Computed values

N atom occupying a grain-boundary interstice in hcp Ru, asymmetric 70° boundary, (10 $\bar{6}$ $\bar{4}$ 1)/(8 $\bar{6}$ $\bar{2}$ $\bar{9}$), site ranked 92 of 130 by stability with a machine-learned interatomic potential (1 = most stable), 0.99 solute atoms/nm² by RPBE (remark: not checked against measurements) → segregation energy relative to the most stable bulk Ru site (negative = bound) -0.45 eV